Simulation summary

Task: estimate the LDA result for tetragonal ordered Ba₀.₇₅Sr₀.₂₅Mg in P4/mmm, #123 (+1.5% uniaxial strain parallel to [001]).
Answer: near-Fermi-level density of states (DOS, window half-width ≈ 0.2 eV) 0.765 states/eV per atom and σ (uniaxial, tension positive) 0.228 GPa

Q: What does r2SCAN give for rhombohedral SrAl₂ZrO₆ in R32, #155?
A: The average electron effective mass is 1.42 mₑ.

Task: estimate the PBEsol result for MgMnFe2N in P4/mmm.
Answer: net magnetic moment μ 0.81 μB/atom

Task: estimate the HSE06 result for monoclinic Cs₂PbZn₂S₄ in C2/m, #12.
Answer: average electron effective mass 0.49 mₑ